Calculated properties

hafnium chromium nitride Hf4CrN4 (space group No. 87) by DFT (PBEsol) => volume 11.7 Å³ per atom
Cd2HgSe2Te (space group No. 8) by HSE06 hybrid DFT => calculated band gap 0.78 eV